First-principles data

formula	space group	case	method	remark	result
LiNdTi2O6(100) surface	Pmc21	terminated by a half layer of LiO, with O beneath	DFT (r2SCAN)	4f levels left out	filled surface-state level above E_v 0.26 eV; directionally averaged tensile surface stress 1.3 N/m
DyPSe3S	P-1	Dy_i	r²SCAN+rVV10 with HSE06 band edges	further charges may be stable	number of unpaired electrons outside 4f shells in charge state +3 0.00; number of unpaired electrons outside 4f shells in charge state +1 0.00; number of unpaired electrons outside 4f shells in charge state 0 1
C4H2Cl2N4O2	C2/c	v_Cl, 8f (0.16, 0.24, 0.36)	r²SCAN+rVV10 with HSE06 band edges	further charges may be stable	zero-phonon energy for electron capture at a centre of charge +1 2.99 eV; lattice reorganization energy λ (e⁻ capture, initial q = +1) 1.46 eV; mean phonon energy E_ph for capture of an electron by the +1 charge state 116 meV; classical barrier for nonradiative electron capture in the +1 charge state 0.40 eV; peak emission energy E_em for electron capture at charge +1 (if radiative) 1.53 eV; emission bandwidth at 300 K for electron capture by a center of charge +1 0.98 eV
polar orthorhombic HfO2	-	O-vacancy-assisted migration of O-site F, +1 charge state	DFT (r2SCAN)	At the highest saddle the closed shell isn't the lowest electronic state; If the spin changes on the way, to 2 unpaired electrons, the barrier in r2SCAN could be as low as 2.42 eV; If the spin changes on the way, to 2 unpaired electrons, the barrier in HSE06 could be as low as 2.57 eV; In r2SCAN, in the smaller cell, this record's own spin lies at only 1.73 eV at the highest saddle of the path with 2 unpaired electrons; this method missed its lab check	migration energy along the [0 0 1] direction 2.74 eV
HoCrB4(010) surface	Pbam	terminated by 2 B, with Ho beneath	DFT (r2SCAN)	4f moments left out	sphere-integrated magnetic moment of the topmost chromium atoms 1.38 μ_B
AgCd2AlS4	I-42m	excess electron self-trapped as a small polaron	DFT (r2SCAN)	no self-trapped carrier was found	trapping energy E_trap 0.00 eV
AgAl3(BO3)4(11-20) surface	R32	O-terminated, with 2 O and Al beneath and, on the other side, terminated by 4 O, with 2 Al beneath	DFT (r2SCAN)	-	γ_avg 1.29 J/m^2; tensile surface stress averaged over both faces and all in-plane directions 1.5 N/m
SnGe2O6(100) surface	C2/c	O-terminated, with O and Ge beneath, from the bulk band edges	hybrid DFT (HSE06)	-	electron affinity 4.7 eV